CdCl2-type CdBr₂ [R-3m, No. 166], -1.2% equibiaxial strain in (0001); PET-OMat-S+D3(BJ) (machine-learned potential); strain energy Es: 1.781 meV atom⁻¹; mean in-plane stress σ∥ (positive = tensile): -0.816 GPa
delafossite CuAlO₂ [R-3m, No. 166], (0001) plane strained biaxially by -3%, remaining dimensions unchanged; rigid-ion Morse (force field); strain energy Es: 23.66 meV atom⁻¹; mean in-plane stress σ∥ (positive = tensile): -13.75 GPa
cubic BaF₂, +3% axial strain along [110] at fixed cross-section; GGA-PBE; strain energy Es: 5.825 meV atom⁻¹; σ (uniaxial, tension positive): 2.963 GPa
AlBAs₂ [R3m, No. 160], -0.8% equibiaxial strain in (0001); MACE-MPA-0 (machine-learned potential); strain energy Es: 0.982 meV atom⁻¹; mean in-plane stress σ∥ (positive = tensile): -1.064 GPa
antifluorite Rb₂Te [Fm-3m, No. 225], -2% uniaxial deformation along [001]; r²SCAN; strain energy Es: 0.993 meV atom⁻¹; σ (uniaxial, tension positive): -0.297 GPa
antifluorite Be₂C, +1.5% equibiaxial strain in (001); GGA-PBEsol; strain energy Es: 5.402 meV atom⁻¹; mean in-plane stress σ∥ (positive = tensile): 8.436 GPa
rhombohedral Al4C3 [R-3m], -0.8% biaxial strain in the (0001) plane; PET-OMat-S (machine-learned potential); strain energy Es: 1.987 meV atom⁻¹; mean in-plane stress σ∥ (positive = tensile): -3.488 GPa
rock-salt SrSe [Fm-3m, No. 225], -1.2% equibiaxial strain in (001); GGA-PBEsol; strain energy Es: 3.889 meV atom⁻¹; mean in-plane stress σ∥ (positive = tensile): -1.541 GPa
AlBP₂ [P3m1, No. 156], -0.5% equibiaxial strain in (11-20); PET-OMat-S (machine-learned potential); strain energy Es: 0.698 meV atom⁻¹; mean in-plane stress σ∥ (positive = tensile): -1.367 GPa
2H-SiC [P63mc], -1.6% biaxial strain in the (11-20) plane; MEAM (force field); strain energy Es: 8.803 meV atom⁻¹; mean in-plane stress σ∥ (positive = tensile): -8.641 GPa
GaBNP [P3m1, No. 156], (0001) plane strained biaxially by +3.6%, remaining dimensions unchanged; AM05; strain energy Es: 36.64 meV atom⁻¹; mean in-plane stress σ∥ (positive = tensile): 12.99 GPa
ZrPtGe [F-43m, No. 216], (111) plane strained biaxially by +2%, remaining dimensions unchanged; MACE-MPA-0 (machine-learned potential); strain energy Es: 17.35 meV atom⁻¹; mean in-plane stress σ∥ (positive = tensile): 6.632 GPa
rock-salt ScS [Fm-3m, No. 225], +1.5% uniaxial deformation along [110]; PET-MAD-S 1.6 (machine-learned potential); strain energy Es: 1.551 meV atom⁻¹; σ (uniaxial, tension positive): 1.811 GPa
BN [P-6m2, No. 187], -3% equibiaxial strain in (0001); rev-vdW-DF2; strain energy Es: 58.82 meV atom⁻¹; mean in-plane stress σ∥ (positive = tensile): -37.65 GPa
SiSn [P-6m2], -0.8% biaxial strain in the (0001) plane; r²SCAN; strain energy Es: 1.727 meV atom⁻¹; mean in-plane stress σ∥ (positive = tensile): -1.299 GPa
wurtzite ZnTe [P63mc], +2.4% uniaxial strain along [0001]; GGA-PBEsol; strain energy Es: 4.013 meV atom⁻¹; σ (uniaxial, tension positive): 2.090 GPa
ordered Mg₀.₅Zn₀.₅O [P3m1, No. 156], +3% uniaxial deformation along [0001]; r²SCAN; strain energy Es: 4.349 meV atom⁻¹; σ (uniaxial, tension positive): 4.101 GPa
cristobalite-type BPO4 [I-4], +1.5% biaxial strain in the (001) plane, other dimensions held; PET-OMat-S (machine-learned potential); strain energy Es: 1.720 meV atom⁻¹; mean in-plane stress σ∥ (positive = tensile): 1.623 GPa
LiF, +1.5% uniaxial deformation along [001]; PET-OMAD-S (machine-learned potential); strain energy Es: 0.581 meV atom⁻¹; σ (uniaxial, tension positive): 1.523 GPa
ordered Sc₀.₅In₀.₅N [P-4m2, No. 115], -2% equibiaxial strain in (001); PET-OMAD-S (machine-learned potential); strain energy Es: 5.474 meV atom⁻¹; mean in-plane stress σ∥ (positive = tensile): -3.013 GPa
GeC [R-3m, No. 166], +2.4% uniaxial deformation along [0001]; PET-OMAD-S (machine-learned potential); strain energy Es: 10.03 meV atom⁻¹; σ (uniaxial, tension positive): 9.550 GPa
wurtzite AlN [P63mc], +1% biaxial strain in the (10-10) plane; MEAM (force field); strain energy Es: 1.954 meV atom⁻¹; mean in-plane stress σ∥ (positive = tensile): 2.972 GPa
ceria (CeO₂), +1% uniaxial deformation along [111]; GGA-PBEsol; strain energy Es: 0.561 meV atom⁻¹; σ (uniaxial, tension positive): 1.589 GPa
rock-salt BaSe, -2% uniaxial deformation along [111]; rev-vdW-DF2; strain energy Es: 1.935 meV atom⁻¹; σ (uniaxial, tension positive): -0.815 GPa